First-principles data

Ba2Au6AgZn (space group C2/m), (010) surface, 6.9 Å film by GGA-PBEsol → surface energy per unit area 0.65 J m⁻²
NbNi (space group #123), (101)-oriented surface, 13.2 Å film by r2SCAN+rVV10 (remark: doubtful: it includes the strain energy of another functional's geometry) → surface energy per unit area 2.66 J m⁻²
tellurium (space group #221), (311)-oriented surface, 10.5 Å film by r2SCAN+D3(BJ)+SOC (remark: doubtful: the cells may differ in a second way, such as a distortion that only some of them made, so their differences needn't come from the stated change) → surface energy per unit area 0.31 J m⁻²
ScZr₂Ni₂ (space group #127), (100)-oriented surface, 3.6 Å film by HSE12s (remark: doubtful: it includes the strain energy of another functional's geometry) → surface energy per unit area 1.84 J m⁻²
YGaN2 (space group P3m1), (11-20) surface, 3.5 Å film by HSEsol (remark: doubtful: it includes the strain energy of another functional's geometry) → surface energy per unit area 0.94 J m⁻²
PtAl₄Si (space group #166), (101̄0)-oriented surface, 6.1 Å film by r²SCAN → surface energy per unit area 1.29 J m⁻²
KAuCdS2 (space group P2/c), (010) surface, 21.4 Å film by vdW-DF-C09 → surface energy per unit area 0.73 J m⁻²
Co₃CuAl₄ (space group #123), (110)-oriented surface, 10.0 Å film by LDA (remark: doubtful: it includes the strain energy of another functional's geometry) → surface energy per unit area 2.26 J m⁻²
MgCu₂SiSe₃Te (space group #8), (010)-oriented surface, 12.2 Å film by PBEsol+U (remark: doubtful: it includes the strain energy of another functional's geometry) → surface energy per unit area 0.55 J m⁻²
HfFeNiSi₂ (space group #119), (100)-oriented surface, 3.7 Å film by r²SCAN → surface energy per unit area 2.32 J m⁻²
ScAlGe (space group #129), (100)-oriented surface, 3.9 Å film by LDA (remark: doubtful: it includes the strain energy of another functional's geometry) → surface energy per unit area 1.45 J m⁻²
BaHfSe₃ (space group #63), (010)-oriented surface, 10.7 Å film by HISS+SOC (remark: doubtful: it includes the strain energy of another functional's geometry) → surface energy per unit area 0.25 J m⁻²